Computed values

ferroelectric orthorhombic HfO₂, Ta–Zr complex (Ta_Hf–Zr_Hf), charge -1, spin 1, about C1 symmetry, nucleus: Ta with 7 O at 2.12 to 2.30 Å, part of the defect and with the most spin by HSE06 (remark: transition-metal guests' couplings missed their lab check; much of the isotropic part may be the PAW potential's error; the PAW potential made test molecules' isotropic parts too large; the electron may be partly the host's own; the orbital term is left out, and may be large; the isotropic part lacks core polarization; in a test radical the isotropic part was over 25% off the all-electron value) → A(¹⁸¹Ta) principal component (smallest in magnitude) -415 MHz, ¹⁸¹Ta hyperfine matrix eigenvalue with the middle absolute value -456 MHz, tantalum-181 principal hyperfine parameter of greatest magnitude -467 MHz
monoclinic ZrO₂ in P2₁/c, La–Ta complex (La_Zr–Ta_Zr), charge +1, spin 1/2, about C1 symmetry, nucleus: Ta with 7 O at 1.90 to 2.33 Å, part of the defect, 2.12 Å from the atom with the most spin by HSE06 (remark: transition-metal guests' couplings missed their lab check; a lower, rearranged state exists; the PAW potential made test molecules' isotropic parts too large; the isotropic part lacks core polarization; in a test radical the isotropic part was over 25% off the all-electron value) → A(¹⁸¹Ta) principal component (smallest in magnitude) -64.3 MHz, ¹⁸¹Ta hyperfine matrix eigenvalue with the middle absolute value -70.0 MHz, tantalum-181 principal hyperfine parameter of greatest magnitude -75.4 MHz